Calculated properties

formula & system & method & remark & result \\
\hline
rutile TiO2 & (001) film at -0.5% biaxial strain, space group P42/mnm & DFT-PBEsol & not checked against measurements; its symmetry isn't settled & min. optical phonon freq. at Γ (24 atoms/cell, no NAC) 16 cm⁻¹; highest optical phonon frequency at q = 0 (24-atom cell, no non-analytical correction) 803 cm⁻¹ \\
oxygen-deficient Mg-doped rutile TiO$_2$ (1 Ti-site Mg and 1 O vacancy in 8 f.u.) & most stable configuration found, cell and ions fully relaxed, Cm symmetry & DFT-PBEsol & not checked against measurements & min. optical phonon freq. at Γ (23 atoms/cell, no NAC) 33 cm⁻¹; highest optical phonon frequency at q = 0 (23-atom cell, no non-analytical correction) 846 cm⁻¹ \\
Ba-doped SrTiO$_3$ perovskite (3 Ba replacing Sr per 4 f.u.) & lowest arrangement found, (001) film at -3% biaxial strain, space group P4mm & DFT-PBEsol & not checked against measurements; for one orientation of the dopants & min. optical phonon freq. at Γ (20 atoms/cell, no NAC) 100 cm⁻¹; highest optical phonon frequency at q = 0 (20-atom cell, no non-analytical correction) 818 cm⁻¹ \\
perovskite SrTiO3 with 7 Ba for Sr in 8 formula units & one quasi-random cell, stress-free, space group R3m & DFT-PBEsol & not checked against measurements & min. optical phonon freq. at Γ (40 atoms/cell, no NAC) 97 cm⁻¹; highest optical phonon frequency at q = 0 (40-atom cell, no non-analytical correction) 775 cm⁻¹ \\
PbHfO$_3$ perovskite & R3c structure at its equilibrium lattice parameters & DFT-PBEsol & not checked against measurements & min. optical phonon freq. at Γ (20 atoms/cell, no NAC) 43 cm⁻¹; highest optical phonon frequency at q = 0 (20-atom cell, no non-analytical correction) 802 cm⁻¹ \\
8-formula-unit anatase TiO$_2$ supercell with 4 Si substituted for Ti & stress-free P2221 structure, one SQS configuration & DFT-PBEsol & not checked against measurements & min. optical phonon freq. at Γ (24 atoms/cell, no NAC) 55 cm⁻¹; highest optical phonon frequency at q = 0 (24-atom cell, no non-analytical correction) 879 cm⁻¹ \\
rocksalt-structured MgO & (001) film clamped to the lattice of TiN, space group Fm-3m & DFT-PBEsol & not checked against measurements; functionals give different space groups & min. optical phonon freq. at Γ (16 atoms/cell, no NAC) 273 cm⁻¹; highest optical phonon frequency at q = 0 (16-atom cell, no non-analytical correction) 561 cm⁻¹ \\
(Al, Li) co-doped rutile TiO$_2$ (1 Ti-site Al and 1 interstitial Li in 8 f.u.) & lowest-energy config. found, stress σ = 0, s.g. P1 & DFT-PBEsol & not checked against measurements & min. optical phonon freq. at Γ (25 atoms/cell, no NAC) 68 cm⁻¹; highest optical phonon frequency at q = 0 (25-atom cell, no non-analytical correction) 805 cm⁻¹ \\